Simulation summary

Task: estimate the PBEsol result for H6 Hf1 K2 (space group P6̄2m) (under biaxial strain of +0.5% in the (0001) plane).
Answer: computed E_g^dir 3.987 eV

Q: What does DD-RSH-CAM give for Mg2 Se1 Te3 Zn2 (space group R3m) (constrained to the Cd₂Mg₂SeTe₃ lattice)?
A: The computed E_g^dir is 2.466 eV.

Q: What does HSE06 give for As2 Br1 H1 Sr4 (space group R3̄m)?
A: The computed E_g^dir is 2.329 eV.

Task: estimate the B1WC result for chalcopyrite AgAlS₂.
Answer: computed E_g^dir 3.043 eV
Experimentally, it has a band gap of 3.13 eV (chalcopyrite).

Q: What does HSE06 give for BaCa3ZnTe5 (space group Cm)?
A: The computed E_g^dir is 2.183 eV and the harmonic mean of the directional hole effective masses is 0.390 m₀.

Q: What does DD-r²SCANH+SOC give for Cl2 I4 Rb2 Zr1 (space group C2/m)?
A: The computed E_g^dir is 4.037 eV.

Task: estimate the HSE06 result for CaCdSe2 (space group R-3m).
Answer: computed E_g^dir 2.616 eV

Task: estimate the HSE06 result for Al5 Ga2 Sb7 (space group R3m).
Answer: computed E_g^dir 1.308 eV